First-principles data

formula	space group	functional	result
SrCa₂MoO₆	P2₁/c, monoclinic	r2SCAN meta-GGA	field gradient Vzz (Sr) -9.32 ×10²¹ V/m²; field gradient's asymmetry (Sr) 0.45; quadrupole coupling size (Sr) 68.7 MHz; highest NQR line (Sr) 11.3 MHz; field gradient Vzz (Ca) -3.19 ×10²¹ V/m²; field gradient's asymmetry (Ca) 0.90
Mg₃Ag₄Zn₂In₂	P-3m1, trigonal	r2SCAN meta-GGA	field gradient Vzz (Zn) -1.46 ×10²¹ V/m²; field gradient's asymmetry (Zn) 0.00; quadrupole coupling size (Zn) 4.32 MHz; highest NQR line (Zn) 1.30 MHz; field gradient Vzz (In) -2.50 ×10²¹ V/m²; field gradient's asymmetry (In) 0.00
K₂TlUBr₆	C2/m, monoclinic	r²SCAN+U	field gradient Vzz (K) -0.82 ×10²¹ V/m²; field gradient's asymmetry (K) 0.65; quadrupole coupling size (K) 1.19 MHz; highest NQR line (K) 0.638 MHz; field gradient Vzz (Tl) -3.28 ×10²¹ V/m²; field gradient's asymmetry (Tl) 0.65
Y₃Ni₂Rh₂Si₄	Immm, orthorhombic	r2SCAN meta-GGA	field gradient Vzz (Ni) 4.32 ×10²¹ V/m²; field gradient's asymmetry (Ni) 0.92; quadrupole coupling size (Ni) 16.9 MHz; highest NQR line (Ni) 9.58 MHz; field gradient Vzz (Rh) 4.77 ×10²¹ V/m²; field gradient's asymmetry (Rh) 0.06
Zr₂ZnAl₃	P6₃/mmc, hexagonal	r2SCAN meta-GGA	field gradient Vzz (Zr) -3.08 ×10²¹ V/m²; field gradient's asymmetry (Zr) 0.00; quadrupole coupling size (Zr) 13.1 MHz; highest NQR line (Zr) 3.93 MHz; field gradient Vzz (Zn) 3.57 ×10²¹ V/m²; field gradient's asymmetry (Zn) 0.00
MnPd9Bi2	P4/mmm	r2SCAN meta-GGA	field gradient Vzz (Mn) 0.63 ×10²¹ V/m²; field gradient's asymmetry (Mn) 0.00; quadrupole coupling size (Mn) 5.01 MHz; highest NQR line (Mn) 1.50 MHz; field gradient Vzz (Bi) 3.34 ×10²¹ V/m²; field gradient's asymmetry (Bi) 0.00
K₂NaCaCl₅	Cmc2₁, orthorhombic	r²SCAN+rVV10	field gradient Vzz (Na) -1.08 ×10²¹ V/m²; field gradient's asymmetry (Na) 0.88; quadrupole coupling size (Na) 2.73 MHz; highest NQR line (Na) 1.53 MHz; field gradient Vzz (Ca) 1.55 ×10²¹ V/m²; field gradient's asymmetry (Ca) 0.74
NiPtZnAl	P4mm, tetragonal	r2SCAN meta-GGA	field gradient Vzz (Ni) -0.18 ×10²¹ V/m²; field gradient's asymmetry (Ni) 0.00; quadrupole coupling size (Ni) 0.692 MHz; highest NQR line (Ni) 0.346 MHz; field gradient Vzz (Zn) -1.28 ×10²¹ V/m²; field gradient's asymmetry (Zn) 0.00
La₂Co₂Ag	Cmmm, orthorhombic	r2SCAN meta-GGA	field gradient Vzz (La) 8.05 ×10²¹ V/m²; field gradient's asymmetry (La) 0.61; quadrupole coupling size (La) 40.1 MHz; highest NQR line (La) 8.26 MHz; field gradient Vzz (Co) -2.91 ×10²¹ V/m²; field gradient's asymmetry (Co) 0.50
SrCaPtZn	Amm2	r2SCAN meta-GGA	field gradient Vzz (Sr) 3.35 ×10²¹ V/m²; field gradient's asymmetry (Sr) 0.42; quadrupole coupling size (Sr) 24.7 MHz; highest NQR line (Sr) 4.06 MHz; field gradient Vzz (Ca) 1.93 ×10²¹ V/m²; field gradient's asymmetry (Ca) 0.82
Ni₂SnTe₂	P6₃/mmc, hexagonal	r²SCAN+rVV10	field gradient Vzz (Ni) -1.80 ×10²¹ V/m²; field gradient's asymmetry (Ni) 0.00; quadrupole coupling size (Ni) 7.06 MHz; highest NQR line (Ni) 3.53 MHz; field gradient Vzz (Sn) 14.5 ×10²¹ V/m²; field gradient's asymmetry (Sn) 0.00
YRhAl₅	P4/mmm, tetragonal	r2SCAN meta-GGA	field gradient Vzz (Y) -1.24 ×10²¹ V/m²; field gradient's asymmetry (Y) 0.00